Within r2SCAN+rVV10, bis(tert-butylimido)bis(dimethylamido)molybdenum adsorbed on a full inhibitor layer of acetylacetone (enol) (bound by Hacac → C5H7O2* + ½ H2; 2.7 per nm²), less one molecule per cell, on bare W(110) slab (1.48 nm² surface unit cell) (remark: the inhibitors move aside, over an unknown barrier) is found to have a shortest adsorbate–surface Mo–W distance (Mo of the adsorbate, W of the surface) of 2.99 Å, a shortest adsorbate–surface N–W distance (N of the adsorbate, W of the surface) of 1.98 Å, a vertical distance of the precursor's Mo above the undisturbed layer's highest heavy atom of -0.3 Å and a q_Bader of the adsorbed molecule of -0.56 e.